We ran r2SCAN on B2 Fe3 (201) in P4/mbm, No. 127 and found that its surface energy γ is 2.51 J/m².